LAK on r2SCAN geometries gives a Ga atom (bonded to 4 O; to 5 O without the defect; 2.51 Å from the defect) at an O vacancy (charge 0; the missing O was bonded to 3 In and 1 Ga; nearest metals In at 1.9 Å, In at 2.0 Å, In at 2.5 Å, Ga at 2.5 Å and Ga at 2.9 Å) in InGaZnO4 in the amorphous state (remark: such values missed their lab check; a learned potential made the glass; the sign means little, as η is near 1) a quadrupole coupling C_Q of ⁷¹Ga of -17.2 MHz.

LAK on r2SCAN geometries predicts that a Ga atom (bonded to 5 O; 3.06 Å from the defect) at interstitial H (charge +1; as a hydroxyl; nearest metals Ga at 2.5 Å, Ga at 2.7 Å, Ga at 2.8 Å, Ga at 2.8 Å and Ga at 2.8 Å) in amorphous Ga2O3 (remark: such values missed their lab check; a learned potential made the glass; the sign means little, as η is near 1) has a quadrupole coupling C_Q of ⁷¹Ga of 10.9 MHz.